Task: estimate the LDA result for Cu2Au10Ca in #2.
Answer: density of electronic states g(E) within roughly 0.4 eV on either side of the Fermi level 0.276 states/eV per atom

Task: estimate the SevenNet-0 (machine-learned potential) result for a neutral Sr interstitial in SrCaSn in P31m (27-atom cell, from the pure elements).
Answer: ΔEf 1.8 eV

Task: estimate the PBEsol result for the (100) surface of Ac2SrS2H4 in #139 (8.3 Å thick film).
Answer: surface formation energy 0.9 J m⁻²

Task: estimate the r2SCAN result for the point defect Sc_Ni[0] in NiSc2Mg in #123 (32 atoms/cell).
Answer: density of electronic states g(E) within roughly 0.4 eV on either side of the Fermi level 0.778 states/eV per atom

Task: estimate the PBEsol result for the point defect V_Mn[0] in AlFeRuMn in #160 (32 atoms/cell).
Answer: spin polarization near the Fermi level -26.96 %, cell spin magnetic moment 1.938 μ_B and maximum site-projected spin moment 2.448 μ_B

Task: estimate the HSE06 result for the (0001) surface of TaZn3 in P63/mmc (11.1 Å film) (remark: doubtful: it includes the strain energy of another functional's geometry).
Answer: surface formation energy 1.8 J m⁻²

Task: estimate the r2SCAN+SOC result for the (100) surface of AlGaPt2Sr in #119 (4.2 Å thick film).
Answer: vacuum work function 3.4 eV

Q: What does PBEsol give for the (100) surface of ordered Mg0.4Zn0.6S0.8Se0.2 in #119 (7.8 Å thick film)?
A: The surface formation energy is 0.5 J m⁻².